BaIrF6 (R-3) | r²SCAN | calculated band gap: 0.58 eV
Cs2TlSbTe3 (No. 198) | HSE06 | calculated band gap: 2.15 eV
LiGaSiSe4 (No. 82) | DD-r2SCANH with spin-orbit coupling | calculated band gap: 3.88 eV
Li3Pd4Be16Si (No. 215) | r²SCAN | calculated band gap: 0.00 eV
Cr5O12 (No. 148) | r2SCAN+U | calculated band gap: 1.91 eV
SrZrTe2 (No. 194) | HSE06 | calculated band gap: 0.00 eV
Hg2ZrTe2 (No. 160) | r2SCAN+rVV10 | calculated band gap: 0.00 eV
NaCa3Nb4O12 (No. 59) | r²SCAN | calculated band gap: 0.00 eV